| compound | system | theory | remark | quadrupole interaction constant C_Q of the ⁷¹Ga nucleus [MHz] |
|---|---|---|---|---|
| amorphous In-Ga-O with In:Ga = 1:5 | Ga atom (bonded to 5 O; to 4 O without the defect; 2.76 Å from the defect) at an O vacancy (charge +2; the missing O was bonded to 3 Ga; nearest metals Ga at 1.9 Å, Ga at 2.2 Å, Ga at 2.8 Å, Ga at 3.0 Å and Ga at 3.3 Å) | LAK on r2SCAN geometries | such values missed their lab check; a learned potential made the glass; includes a lasting rearrangement of the glass | 27.7 |